First-principles data

Compound & Case & Theory & Remark & Result \\
\hline
bare Mo(110) surface & band of the Mo-O stretch of O bonded to Mo (one mode per cell) at the reacting site after the step MoOCl4 → MoOCl3* + Cl*, cell area 1.1 nm² & r²SCAN+rVV10 & the product may have lower forms & mean length of the bonds involved in the stretch 1.687 Å; Cartesian IFC between the bonded atoms in the bond direction 42.7 eV/Å² \\
hydroxylated α-cristobalite SiO2(101) (single silanols, 4.9 OH/nm²) & band of the antisymmetric N-C stretch of CH3 bonded to N (mixed with the rock of CH3 bonded to N; the 2nd highest in wavenumber of 3 such; one mode per cell) at the reacting site after the step Hf-O-H* + SiH(NMe2)3 → Hf-O-SiH(NMe2)2* + HNMe2 (earlier: HfCl4 binds at O-H and loses Cl as HCl, then H2O replaces the grafted group's Cl with OH, releasing HCl (three times)), cell area 1.6 nm² & DFT-PBEsol & the product may have lower forms & mean length of the bonds involved in the stretch 1.469 Å \\
hydroxylated α-Al2O3(0001), with 15.3 bridging OH per nm² & band of the O-H stretch of weakly hydrogen-bonded OH bonded to two Al (one mode per cell) at the reacting site before the step O-MoCl4* + H2O → O-MoCl3(OH)* + HCl (earlier: MoCl5 binds at O-H and loses Cl as HCl), 1.4 nm² cell & r²SCAN+rVV10 & - & mean length of the bonds involved in the stretch 0.963 Å; Cartesian IFC between the bonded atoms in the bond direction 47.9 eV/Å²; HB length (H...Cl) 2.37 Å \\
a-Si3N4 with 4.3 NH2 sites/nm² and 4.3 NH sites/nm² & band of the N-H stretch of NH bonded to two Si (one mode per cell) at the reacting site before the step N-H* + Hf(NMe2)4 → N-Hf(NMe2)3* + HNMe2, cell area 1.2 nm² & DFT-PBEsol & one small patch, and a learned potential made the glass & mean length of the bonds involved in the stretch 1.021 Å \\